crystal  space group  case  functional  remark  result
α-B  R-3m  +1.5% uniaxial strain along [1-100]  CHGNet 0.3.0 (machine-learned potential)  without LO-TO splitting  highest zone-center phonon frequency 973 cm-1
Cu2Ti3TeP6O24  R3  -3% biaxial strain in the (0001) plane  PET-MAD-S 1.6+D3(BJ) (machine-learned potential)  -  energy relative to the unstrained cell 9.061 meV/atom; mean in-plane stress, positive in tension -3.473 GPa